reaction Rh(CH2CHCH2)(CO)2* → Rh(CH2CHCH2)(CO)* + CO* on Si-terminated MnP-type RhSi(011) (axes b < a < c) precovered with 20.2 Rh per nm², periodic surface cell of 1.58 square nanometres | harmonic transition-state theory on RPBE//rev-vdW-DF2 (remark: an adsorbed state may be short-lived; it may split as it lands; the surface itself rearranges; may be too fast, as any rise to the separated fragments isn't counted) | lg(k_fwd/s⁻¹) at 200 °C: 13.0 | lg(k_fwd/s⁻¹) at 300 °C: 13.1 | lg(k_fwd/s⁻¹) at 400 °C: 13.1
surface reaction RuCl4(ads) + AlCl2(ads) → AlCl3(ads) + RuCl3(ads) on Al/Ru-terminated RuAl(110) | harmonic transition-state theory on rev-vdW-DF2 (remark: this method missed its lab check on barriers; close to its periodic image, so may depend on the cell's size; the saddle is only one stage's, and another may be higher; DFT didn't follow the whole path) | log10 of the forward rate constant in site⁻¹ s⁻¹ at 200 °C and unit coverages: 5.0 | log10 of the forward rate constant in site⁻¹ s⁻¹ at 300 °C and unit coverages: 6.4 | log10 of the forward rate constant in site⁻¹ s⁻¹ at 400 °C and unit coverages: 7.5 | log10 of the site-normalized backward rate constant in s⁻¹ at unit coverages, 300 °C: 8.4
the reaction SiHCl3* → SiHCl2* + Cl* on Co/Si-terminated CoSi(100) precovered with 8.5 Cl per nm², 1.17 nm² cell | harmonic transition-state theory on rev-vdW-DF2 (remark: this method missed its lab check on clean surfaces' barriers; the surface itself rearranges; the saddle has no imaginary mode on a rigid slab; the layer rearranges into a higher form than its reference, and a lower one may exist) | lg(k_fwd/s⁻¹) at 200 °C: -16.4 | lg(k_fwd/s⁻¹) at 300 °C: -11.6 | lg(k_fwd/s⁻¹) at 400 °C: -8.3
the reaction Hacac* → acac* + H* on Ni/Si-terminated NiSi(010) (axes b < a < c), Hacac: acetylacetone (enol), acac: acetylacetonate | harmonic transition-state theory on r2SCAN+rVV10//rev-vdW-DF2 (remark: the same calculation in rev-vdW-DF2 missed its lab check on barriers) | lg(k_fwd/s⁻¹) at 200 °C: 10.8 | lg(k_fwd/s⁻¹) at 300 °C: 11.2 | lg(k_fwd/s⁻¹) at 400 °C: 11.5 | log10 of the site-normalized backward rate constant in s⁻¹ at unit coverages, 300 °C: 0.7 | common logarithm of the reaction probability per molecule striking the surface from the gas at 300 °C: 0.0
bond-breaking step MoO2I2* → MoO2I* + I* on hydrogen-precovered molybdenum (321), 10.8 H nm⁻², periodic surface cell of 1.11 square nanometres | harmonic transition-state theory on rev-vdW-DF2 (remark: this method missed its lab check on clean surfaces' barriers; the layer rearranges into a higher form than its reference, and a lower one may exist; it may split as it lands; may be too fast, as any rise to the separated fragments isn't counted) | lg(k_fwd/s⁻¹) at 200 °C: 11.2 | lg(k_fwd/s⁻¹) at 300 °C: 11.5 | lg(k_fwd/s⁻¹) at 400 °C: 11.6
bond-breaking step CH3CH2I* → CH3CHI* + H* on chlorine-precovered rhodium (111), 6.0 Cl nm⁻², periodic surface cell of 1.01 square nanometres | harmonic transition-state theory on RPBE//rev-vdW-DF2 | lg(k_fwd/s⁻¹) at 200 °C: -1.8 | lg(k_fwd/s⁻¹) at 300 °C: 0.6 | lg(k_fwd/s⁻¹) at 400 °C: 2.4 | log10 of the site-normalized backward rate constant in s⁻¹ at unit coverages, 300 °C: 8.3
surface reaction Ir(CH2CHCH2)(ads) + O(ads) → Ir(CH2CHCH)(ads) + OH(ads) on Ir(100) | harmonic transition-state theory on rev-vdW-DF2 (remark: this method missed its lab check on barriers) | log10 of the forward rate constant in site⁻¹ s⁻¹ at 200 °C and unit coverages: 6.1 | log10 of the forward rate constant in site⁻¹ s⁻¹ at 300 °C and unit coverages: 7.3 | log10 of the forward rate constant in site⁻¹ s⁻¹ at 400 °C and unit coverages: 8.1 | log10 of the site-normalized backward rate constant in s⁻¹ at unit coverages, 300 °C: 4.9
reaction Hf(N(CH3)2)3(Cp)* → Hf(CH3NCH2)(N(CH3)2)2(Cp)* + H* on Hf/N-terminated HfN(100) | harmonic transition-state theory on r2SCAN+rVV10//rev-vdW-DF2 (remark: the same calculation in rev-vdW-DF2 missed its lab check on barriers) | lg(k_fwd/s⁻¹) at 200 °C: 2.5 | lg(k_fwd/s⁻¹) at 300 °C: 4.3 | lg(k_fwd/s⁻¹) at 400 °C: 5.6 | log10 of the site-normalized backward rate constant in s⁻¹ at unit coverages, 300 °C: -8.1 | common logarithm of the reaction probability per molecule striking the surface from the gas at 300 °C: 0.0
Ru(CH2CHCH2)2* → Ru(CH2CHCH2)(CH2CHCH)* + H* on Ru(0001) | harmonic transition-state theory on rev-vdW-DF2 (remark: this method missed its lab check on barriers) | lg(k_fwd/s⁻¹) at 200 °C: 11.6 | lg(k_fwd/s⁻¹) at 300 °C: 11.8 | lg(k_fwd/s⁻¹) at 400 °C: 12.0 | log10 of the site-normalized backward rate constant in s⁻¹ at unit coverages, 300 °C: 6.0
elementary step SiH2Cl2(ads) → SiH2Cl(ads) + Cl(ads) on CsCl-structured RuSi(110) terminated by both Ru and Si, at CO precoverage of 6.2 nm⁻², periodic surface cell of 0.97 square nanometres | harmonic transition-state theory on optB88-vdW//rev-vdW-DF2 (remark: the same calculation in rev-vdW-DF2 missed its lab check on clean surfaces' barriers) | lg(k_fwd/s⁻¹) at 200 °C: 2.7 | lg(k_fwd/s⁻¹) at 300 °C: 4.4 | lg(k_fwd/s⁻¹) at 400 °C: 5.6 | log10 of the unblocked reaction probability per gas-surface encounter at 300 °C (no blocking by the layer): -4.2
dissociation of adsorbed HI into adsorbed H and I on the Si-terminated (112) surface of tetragonal MoSi2 precovered with 6.5 I per nm², periodic surface cell of 1.24 square nanometres | harmonic transition-state theory on RPBE//rev-vdW-DF2 (remark: the surface itself rearranges; the layer has a lower arrangement that the search missed) | lg(k_fwd/s⁻¹) at 200 °C: 2.3 | lg(k_fwd/s⁻¹) at 300 °C: 4.0 | lg(k_fwd/s⁻¹) at 400 °C: 5.2
the reaction Si3H8* → SiH3SiHSiH3* + H* on Ni-terminated δ-Ni2Si(100) (axes b < a < c) precovered with 2.9 PF3 per nm², 1.05 nm² cell | harmonic transition-state theory on optB88-vdW//rev-vdW-DF2 (remark: the same calculation in rev-vdW-DF2 missed its lab check on clean surfaces' barriers; the layer rearranges into a higher form than its reference, and a lower one may exist; an adsorbate has partly split; it may split as it lands) | lg(k_fwd/s⁻¹) at 200 °C: 12.0 | lg(k_fwd/s⁻¹) at 300 °C: 12.2 | lg(k_fwd/s⁻¹) at 400 °C: 12.4